DFT results

H-terminated Si(100)-(2×1) (one H per dimer atom), band of the Si-H stretch of SiH bonded to three Si (one mode per cell) at the reacting site after the step Si-H* + HfBr4 → Si-HfBr3* + HBr, 1.2 nm² cell; DFT-PBEsol (remark: not checked against measurements; the product may have lower forms; rough, from few k-points); in-plane infrared intensity I_x + I_y per cell 24 km/mol
α-cristobalite SiO2(101) with 4.9 single silanols per nm², band of the umbrella of CH3 bonded to C (one mode per cell) at the reacting site after the step O-H* + Si(nPr)(OMe)3 → O-Si(nPr)(OMe)2* + MeOH, 1.6 nm² cell; DFT-PBEsol (remark: not checked against measurements; the product may have lower forms; rough, from few k-points); in-plane infrared intensity I_x + I_y per cell 10 km/mol